Simulation summary

When an O atom (bonded to 1 In and 2 Ga; to 1 In, 1 Ga and 1 Zn without the defect; 3.94 Å from the defect) at interstitial H (charge -1; as a hydroxyl; nearest metals Ga at 2.4 Å, Zn at 2.7 Å, In at 2.7 Å, Ga at 2.9 Å and Ga at 3.0 Å) in amorphous InGaZnO4 is calculated with r2SCAN meta-GGA (remark: not checked against measurements; a learned potential made the glass; metals trap two of the electrons, and in HSE06 such forms are almost never as stable as charge +1; includes a lasting rearrangement of the glass; without the cell's charged background, about 0.2 eV higher per unit of positive charge; with the core hole its sign may differ), the O 1s XPS binding energy shift (initial-state approximation) referenced to the mean of all O sites in the defect-free film is 0.26 eV and the initial-state chemical shift of the O 1s XPS binding energy from the same atom's defect-free value is 0.44 eV.

We ran r2SCAN meta-GGA on an O atom (bonded to 2 In, 1 Ga and 1 Zn; to 3 In and 1 Ga without the defect; 3.70 Å from the defect) at an O vacancy holding one H (charge -1; as H on metal; the missing O was bonded to 3 In and 1 Zn; nearest metals In at 2.0 Å, In at 2.1 Å, Zn at 2.3 Å, In at 2.5 Å and Zn at 3.3 Å) in amorphous In-Ga-Zn oxide (In:Ga:Zn = 2:1:1) (remark: not checked against measurements; a learned potential made the glass; it may ionize in a larger cell; metals trap two of the electrons, and in HSE06 such forms are almost never as stable as charge +1; includes a lasting rearrangement of the glass; without the cell's charged background, about 0.2 eV higher per unit of positive charge; with the core hole its sign may differ) and found that its O 1s XPS binding energy shift (initial-state approximation) referenced to the mean of all O sites in the defect-free film is 0.17 eV and its initial-state chemical shift of the O 1s XPS binding energy from the same atom's defect-free value is -0.09 eV.

We ran r2SCAN meta-GGA on an O atom (bonded to 1 In, 1 Ga and 2 Zn; 2.76 Å from the defect) at an O vacancy holding two H (charge 0; as two H on metals; the missing O was bonded to 1 Ga and 3 Zn; nearest metals Zn at 2.0 Å, Zn at 2.1 Å, Ga at 2.6 Å, Zn at 2.8 Å and Zn at 3.3 Å) in amorphous oxide with a metal composition of In:Ga:Zn = 1:3:6 (remark: not checked against measurements; a learned potential made the glass; with the core hole its sign may differ) and found that its O 1s XPS binding energy shift (initial-state approximation) referenced to the mean of all O sites in the defect-free film is 0.47 eV and its initial-state chemical shift of the O 1s XPS binding energy from the same atom's defect-free value is 0.39 eV.